First-principles data

MgHfPt2Sb2 (I-42d), (110) surface, 8.9 Å film by HISS (remark: doubtful: it includes the strain energy of another functional's geometry) -> surface energy σ 1.41 J m-2
Ca₃SiO (Imma), point defect S_O, substitution level 1/6 by LDA (remark: doubtful: it includes the strain energy of another functional's geometry) -> substitution energy E_sub 4.04 eV
MgCd₂Hg₂O₅ (C2/m) by MACE-MPA-0 (machine-learned potential) -> volume 13.6 Å^3/atom
V₂AgS₄ (Imm2) by PBEsol -> volume 18.5 Å^3/atom
Mg₇ZnO₈ (Cm), neutral point defect v_O (site 7 of 8), 32-atom host supercell by vdW-DF-cx -> calculated largest energy gap near the Fermi level 1.262 eV, calculated energy gap between occupied and unoccupied states 1.262 eV
Sc₄C₃ (I-43d) by TASK -> median optical transition energy 3.548 eV
In₄GaBAs₆ (P1) by M05-2X -> calculated largest energy gap near the Fermi level 2.631 eV, calculated energy gap between occupied and unoccupied states 2.631 eV
Ba2PdCuAl6 (R-3m), Ca substituting for Ba, 1 in 8 by PBEsol -> D(E) averaged from about 0.4 eV below to about 0.4 eV above E_F 0.315 states/eV per atom
Sc₆IrSb₂ (P-62m) by r2SCAN -> enthalpy of formation -0.90 eV atom⁻¹
SrCaMnSe₃ (Cmcm) by PBEsol (remark: not the ground state) -> maximum site-projected spin moment 4.073 μ_B
YCrO₃(001) (Pnma), film 5.2 angstroms in thickness by PBEsol (remark: not the ground state) -> ionisation energy 3.98 eV
CaMn2Sb2 (P-3m1), (11-20) surface, 6.3 Å film by SevenNet-l3i5 (machine-learned potential) (remark: not the ground state) -> surface energy σ 0.52 J m-2
CsRb₂MgBr₅ (Immm), point defect Ca_Rb, substitution level 1/8 by r2SCAN+D3(BJ) (remark: doubtful) -> cell spin magnetic moment 0.250 μ_B, maximum site-projected spin moment 0.048 μ_B
La₆Al₂O (Fm-3m), neutral point defect v_O, 36-atom host supercell, chemical potentials taken from the elemental phases by MACE-MPA-0 (machine-learned potential) -> defect formation energy 5.35 eV
UCuGa(10-10) (P6₃/mmc), film 7.9 angstroms in thickness by PET-OMat-S (machine-learned potential) -> surface energy σ 1.28 J m-2
K2AuCoO4 (Amm2), (010) surface, 4.4 Å film by HSE06 -> maximum site-projected spin moment 1.735 μ_B
LaY₄Al₅ (P4/mmm) by HISS -> D(E) averaged from about 0.4 eV below to about 0.4 eV above E_F 0.328 states/eV per atom
Pb3SnO6 (R-3), (11-20) surface, 8.9 Å film by HSEsol (remark: doubtful: the cells may differ in a second way, such as a distortion that only some of them made, so their differences needn't come from the stated change) -> calculated bandgap energy 2.12 eV
VTaGe (P-62m) by optPBE-vdW -> enthalpy of formation -0.29 eV atom⁻¹
In₂AlPAs₂(100) (I-4m2), film 4.2 angstroms in thickness by HSE06 -> ⟨d_NN⟩ 2.453 Å, slab thickness d between the centres of the outermost atoms 3.401 Å, smallest interatomic separation 2.393 Å
Sr₄Zn(001) (I4/m), film 8.0 angstroms in thickness by r2SCAN -> ⟨d_NN⟩ 3.352 Å, slab thickness d between the centres of the outermost atoms 6.191 Å, smallest interatomic separation 3.268 Å
Hf₃S₄Te₂ (P3m1), neutral point defect v_Hf (site 3 of 3), 36-atom host supercell, chemical potentials taken from the elemental phases by LDA (remark: doubtful: it includes the strain energy of another functional's geometry) -> defect formation energy 4.58 eV
zinc-blende InP (F-43m), Fe substituting for In, 1 in 16 by LDA (remark: doubtful: the moment doesn't fit the electron count, so bands are partly filled on this k-mesh) -> calculated largest energy gap near the Fermi level 0.315 eV, calculated energy gap between occupied and unoccupied states 0.000 eV; vs experimental value: undoped InP (sphalerite, F-43m): band gap = 1.35 eV (at Γ)
cubic CaSiO3 perovskite (Pm-3m), Ta substituting for Ca, 1 in 8 by N12 (remark: doubtful: the cell's symmetry or starting geometry may have kept it from a lower structure) -> substitution energy E_sub 9.89 eV
HfZrVS₆ (P312) by PBEsol (remark: doubtful: it includes the strain energy of another functional's geometry) -> enthalpy of formation -1.37 eV atom⁻¹
SnGeO₄(001) (Pmmm), film 9.8 angstroms in thickness by LDA -> ionisation energy 6.90 eV
YAg₂Al₂(110) (P4/nmm), film 4.2 angstroms in thickness by r2SCAN -> surface energy σ 1.25 J m-2
Zr5NiPt2 (P-4m2) by SCAN (remark: doubtful: it includes the strain energy of another functional's geometry) -> enthalpy of formation -0.71 eV atom⁻¹
UOs₃B₂ (P6/mmm) by r2SCAN -> D(E) averaged from about 0.4 eV below to about 0.4 eV above E_F 0.586 states/eV per atom, electron spin polarization in an energy window around E_F 25.76 %, maximum site-projected spin moment 1.606 μ_B
LaZrN₂ (R-3m), point defect Pb_Zr, substitution level 1/7 by r2SCAN -> a 3.461 Å, lattice parameter c 17.48 Å, ⟨d⟩ from the doped site to its 6 NNs 2.611 Å, change in cell volume per atom 3.310 %
RuPt2Al4 (R-3m) by HSE06 (remark: doubtful: it includes the strain energy of another functional's geometry) -> enthalpy of formation -1.12 eV atom⁻¹
Pd₅Ni(101) (P4/mmm), film 10.6 angstroms in thickness by WC (remark: doubtful: it includes the strain energy of another functional's geometry) -> surface energy σ 2.10 J m-2